Crystal, Case, Functional, Remark, Segregation energy from a substitutional site in bulk NiSi2 (negative if bound) [eV]
S replacing Si at the Σ5 (310) symmetric tilt boundary about [001] in fluorite-structured NiSi2, "on a Si site at a distance of 2.1 Å from the grain boundary plane, 1 solute atom per 0.92 nm² of boundary", r2SCAN, not checked against measurements; the solute relaxes over 1 Å off that site, -0.59
S substituting for Si at the metastable form of the coincidence interface of Si-terminated NiSi2(111) with N-terminated TiN(111), "substituting for Si 1.9 Å from the interface plane, one solute atom per 0.88 nm², matched at 7:12 surface cells, rotated by 10.9°, TiN strained by -2.8% and -2.8%", r2SCAN, "not checked against measurements; an idealized interface, with no sites tried inside the TiN; the clean interface may be only metastable", -1.27
Sb substituting for Si at the metastable form of the coincidence interface of Si-terminated NiSi2(111) with O-terminated α-quartz SiO2(0001), "substituting for Si 2.2 Å from the interface plane, one solute atom per 0.88 nm², matched at 7:4 surface cells, rotated by 19.1°, SiO2 strained by 2.4% and 2.4%", r2SCAN, "not checked against measurements; an idealized interface, with no sites tried inside the SiO2; the partner has distorted; the clean interface may be only metastable", -1.57
Ni replacing Si at the coincidence interface between Si-terminated NiSi2(111) and Si-terminated 3C-SiC(111), "substituting for Si 2.4 Å from the interface plane, one antisite atom per 1.13 nm², matched at 9:13 surface cells, rotated by 13.9°, SiC strained by 2.9% and 2.9%", r2SCAN, "not checked against measurements; an idealized interface, with no sites tried inside the SiC", 0.55